Within r2SCAN+rVV10, a surface O atom (bonded to 2 Hf, and to Si of the adsorbate; 0.1 Å above the adsorbate-free surface's top heavy atom) beside reacted SiHMe3 (split into C3H9Si (on Hf and O) and H (on Hf)) on bare monoclinic HfO2(001) (coverage 0.95 per nm²) (remark: the surface is metastable, as it has a lower form; other products may be lower) is found to have a length of the shortest oxygen–hafnium bond of 2.07 Å, a maximum O–Hf bond length of 2.28 Å and a d(O–Si_ads) of 1.68 Å.